First-principles data

According to DFT (LDA), a free-standing 2D crystal of Hf2SnS6 (on the lattice of Hf2TiS6) has an electron affinity of 5.54 eV.
In the lab, unstrained YNbO4 (C2/c) shows an optical gap of 4.4 eV (luminescence excitation spectrum). According to hybrid DFT (HSE06), YNbO4 [I4_1/a, tetragonal] (on the lattice of YVO4) has a theoretical band gap of 5.50 eV.
At the MACE-MPA-0 (machine-learned potential) level, TiWNbCo9 [P4mm, tetragonal] shows a volume of 11.9 Å³ per atom.
According to MS2, InAl2GaPAs3 [Pm] (+0.5% biaxial strain in the (001) plane) (remark: doubtful) has a mean electron effective mass of 0.18 electron masses.